Calculated properties

| Crystal | Space group | Method | Remark | Result |
|---|---|---|---|---|
| PbNb3S6 | P63/mcm | r²SCAN | - | number of 6s electrons per lead atom in filled states 1.9; Pb 6s-band center vs. E_F (occupied states) -7.80 eV; number of 6p electrons per lead atom in filled states 1.4; number of 4d electrons per niobium atom in filled states 4.1; number of 3p electrons per sulfur atom in filled states 4.5; S 3p-band center vs. E_F (occupied states) -3.60 eV |
| ZnMnIrO6 | P-31c | HSE06 | - | maximum magnitude of the atomic-sphere moment μ(Mn) 2.58 μB; maximum magnitude of the atomic-sphere moment μ(Ir) 1.14 μB; maximum magnitude of the atomic-sphere moment μ(O) 0.18 μB |
| V3O3(PO4)2 | P21/c | r²SCAN+U | - | number of 3d electrons per vanadium atom in filled states 2.9; normalized first moment of the occupied V 3d projected density of states about the VBM -3.70 eV; number of 3p electrons per phosphorus atom in filled states 1.0; normalized first moment of the occupied P 3p projected density of states about the VBM -6.47 eV; number of 2p electrons per oxygen atom in filled states 4.9; normalized first moment of the occupied O 2p projected density of states about the VBM -4.11 eV |
| SrAlF5 | P21/c | r²SCAN | - | second-order elastic constant C44 26.2 GPa; second-order elastic constant C55 52.4 GPa; second-order elastic constant C66 23.8 GPa; second-order elastic constant C15 -5.6 GPa; second-order elastic constant C25 -8.3 GPa; second-order elastic constant C35 -14.5 GPa |
| Mg5AgAu4 | P4/mmm | r²SCAN | - | mean Bader basin volume V_Bader of Mg 5.8 Å^3; mean Bader basin volume V_Bader of Ag 28.4 Å^3; mean Bader basin volume V_Bader of Au 29.6 Å^3 |
| Sc6AgGa3 | P21/m | r²SCAN | - | enthalpy of formation -0.45 eV/atom |
| Co2Si | Pbcm | r²SCAN | - | ρλ product along the least favorable axis 40.2 ×10⁻¹⁶ Ω m² |
| RbTl3Mn2Cl9 | P-3m1 | r²SCAN+U+rVV10 | - | mean Bader basin volume V_Bader of Rb 27.5 Å^3; mean Bader basin volume V_Bader of Tl 31.5 Å^3; mean Bader basin volume V_Bader of Mn 10.2 Å^3; mean Bader basin volume V_Bader of Cl 28.8 Å^3 |
| Sc2Fe3Sn | P63/mmc | r²SCAN | - | volume per atom 16.5 Å3/atom |
| LiYbGaF6 | P-31c | r²SCAN | - | calculated E_gap with SO coupling 0.00 eV |
| weberite-type Nd3NbO7 | Pnma | r²SCAN | 4f levels left out | band gap pressure coefficient -4.9 meV/GPa; calculated band gap volume deformation potential 0.58 eV; calculated logarithmic volume derivative of the minimum direct bandgap 0.53 eV; bulk modulus B 120 GPa |
| NiAuF5 | C2/c | r²SCAN+U | - | net magnetic moment μ 0.00 Bohr magnetons per atom |
| CaGe2F6 | C2/c | r²SCAN shifted to the HSE06 gap | - | zero-frequency electronic refractive index 1.51; electronic contribution to the dielectric constant 2.27; real refractive index (589 nm) 1.53; optical birefringence (λ → ∞) 0.060; Δn at 589 nm 0.072; Abbe number 31 |
| La3PTe2 | Immm | r²SCAN+rVV10 | - | La 5d contribution to N(E_F) in states per eV per La atom 0.72; La 4f contribution to N(E_F) in states per eV per La atom 0.12; P 3p contribution to N(E_F) in states per eV per P atom 0.058; Te 5s contribution to N(E_F) in states per eV per Te atom 0.003; Te 5p contribution to N(E_F) in states per eV per Te atom 0.062 |
| ScWMo2 | Imm2 | r²SCAN | - | mean net atomic charge of Sc from Bader analysis 1.37 e; mean net atomic charge of W from Bader analysis -0.56 e; mean net atomic charge of Mo from Bader analysis -0.40 e |
| C17H14O3 | Cmc21 | HSE06 | - | calculated minimum direct band gap 3.69 eV; calculated E_gap with SO coupling 3.66 eV |
| Nb2RhSi2 | P4/mbm | r²SCAN | - | plasma energy ħω_p 2.91 eV; Fermi velocity v_F (rms) 2.74 ×10⁵ m/s; ρ_0λ product 18.1 ×10⁻¹⁶ Ω m²; minimum plasma frequency 2.87 eV; largest principal plasma frequency 3.00 eV; figure of merit ρλ along the optimal transport axis 15.4 ×10⁻¹⁶ Ω m² |
| KLi4TlBi2 | P4/mmm | HSE06 | - | calculated electronic band gap 0.24 eV |
| Ti6Mn5Co | Immm | r²SCAN | - | rigidity modulus 65.8 GPa; E 160 GPa; Poisson ratio (ν) 0.22; crystallographic density D_x 6.38 g/cc; bulk modulus B 94.3 GPa; elastic anisotropy index Aᵁ 0.21 |
| SrRhGa2 | R-3m | r²SCAN | - | plasma energy ħω_p 4.96 eV; Fermi velocity v_F (rms) 6.45 ×10⁵ m/s; ρ_0λ product 14.9 ×10⁻¹⁶ Ω m²; minimum plasma frequency 1.70 eV; largest principal plasma frequency 5.96 eV; figure of merit ρλ along the optimal transport axis 10.6 ×10⁻¹⁶ Ω m² |
| C6H5Cl2N | P21/c | r²SCAN+rVV10 shifted to the HSE06 gap | - | zero-frequency electronic refractive index 1.83; electronic contribution to the dielectric constant 3.36; real refractive index (589 nm) 1.89; optical birefringence (λ → ∞) 0.386; Δn at 589 nm 0.433; Abbe number 22 |
| Sc2Ti2BiSb | I4mm | r²SCAN | - | maximum sphere-projected spin moment 1.21 μB; energy difference E_non-AM − E_AM between the most stable non-altermagnetic and altermagnetic orders -85 meV per magnetic atom |
| K2Zr(AsO4)2 | P-3 | r²SCAN | - | m_e* 2.10 mₑ |
| Ag3RuF6 | P21/c | r²SCAN shifted to the HSE06 gap | - | calculated blueshift of the absorption onset from the bandgap 0.50 eV; direct absorption edge (α = 10 μm⁻¹) 4.38 eV; linear absorption coefficient (direct transitions, 589 nm) 0.22 per μm; ideal PCE at 0.5 μm absorber thickness (direct transitions only) 11.4 % |
| C18H15ClN4O2 | P-1 | r²SCAN+rVV10 | - | m_e* 3.20 mₑ |
| SmB6O8[B(OH)3](OH)5 | P-1 | r²SCAN+rVV10 | - | m_e* 4.90 mₑ |
| Mg8PdIn2 | I4/mmm | r²SCAN | - | mean Bader basin volume V_Bader of Mg 8.8 Å^3; mean Bader basin volume V_Bader of Pd 56.5 Å^3; mean Bader basin volume V_Bader of In 54.9 Å^3 |
| Pb3Se2At2 | C2/m | r²SCAN+SOC | - | valence-band spin-splitting energy 0.00 meV; coefficient α of the SOC-induced valence-band spin splitting 0.00 eV Å; spin splitting of the conduction band 0.00 meV; spin-splitting strength α in the conduction band 0.00 eV Å |
| CaMgRhIn3 | Pmma | r²SCAN | - | rigidity modulus 33.3 GPa; E 84.8 GPa; Poisson ratio (ν) 0.27; crystallographic density D_x 6.35 g/cc; bulk modulus B 62.5 GPa; elastic anisotropy index Aᵁ 1.4 |
| Lu5Pb3 | P63/mcm | r²SCAN | - | Lu 5d contribution to N(E_F) in states per eV per Lu atom 0.68; Lu 4f contribution to N(E_F) in states per eV per Lu atom 0.001; Pb 6s contribution to N(E_F) in states per eV per Pb atom 0.008; Pb 6p contribution to N(E_F) in states per eV per Pb atom 0.075 |
| TbNiGe3 | Cmmm | r²SCAN | - | volume per atom 17.9 Å3/atom |
| LaFeNi3Cu | P-6m2 | r²SCAN | - | μ_0M 0.49 T; degree of spin polarisation at the Fermi energy -38 % |